[DFT-LDA] KLi₂F₃ [Immm, No. 71]: atomic volume = 11 Å^3/atom